Calculated properties

AlSi5B23 [P1, #1] by r2SCAN+rVV10 => G 134 GPa, Young's modulus 319 GPa
V4As3 [Cmcm, #63], no spin by r2SCAN meta-GGA => G 81.3 GPa, Young's modulus 210 GPa